Crystal & Space group & Theory & Remark & Mean electron mass [electron masses] \\
\hline
HgMgSi$_{2}$Sb$_{4}$ & I-4 & MN15-L & doubtful & 0.14 \\
HfAg$_{2}$LiNaS$_{4}$ & P-42m & vdW-DF3-opt1 & - & 0.44 \\
K2BaS2 & I4/mmm & rSCAN & - & 0.58 \\
GaAg$_{2}$BS$_{4}$ & I-4 & r²SCAN+D3(BJ) & - & 0.22 \\
In$_{2}$YCsI$_{4}$Br$_{2}$ & P1 & r2SCAN & - & 1.87 \\
ordered Sn$_{0.1}$Si$_{0.9}$ & I-4 & PBEsol & doubtful & 0.25 \\
CdBe3S2Te2 & Pm & GLLB-SC & - & 0.26 \\
InGa2Al3P6 & P3m1 & HSE06 & - & 0.31 \\
MgCdZn3Se5 & R3m & r2SCAN & - & 0.14 \\
K$_{2}$CsH$_{6}$N$_{3}$ & Cm & mTASK & - & 0.55 \\
RbRhSe2 & R3m & PBEsol & - & 0.31 \\
Au2CdSiS4 & Pmn21 & PBEsol & - & 0.44 \\
CoLaPoO$_{6}$ & P312 & PBEsol & - & 1.34 \\
ZnBeS$_{2}$ & Cm & r2SCAN & - & 0.40 \\
CdK$_{2}$GeSe$_{4}$ & I-4 & r²SCAN+SOC & - & 0.31 \\
ZnCuAgSiSe$_{4}$ & I-4 & HSE06 & - & 0.15 \\
BeLiP & P4/nmm & LDA & - & 0.33 \\
ZnRuK$_{2}$C$_{6}$N$_{6}$ & Fm-3m & PBEsol & - & 0.67 \\
ZnNa$_{2}$GeS$_{3}$Te & Cm & PBEsol & - & 0.22 \\
Bi$_{2}$CaBa$_{4}$O$_{2}$ & P4/mmm & r2SCAN & - & 0.14 \\
GaYO$_{3}$ & R3c & r2SCAN & - & 0.47 \\
AlInCu$_{2}$Te$_{4}$ & I-42m & TASK & - & 0.23 \\
Ga$_{2}$CdSe$_{2}$ & R-3m & PBEsol & - & 0.13 \\
BiInTe$_{2}$ & R3m & HSE06 & - & 0.23 \\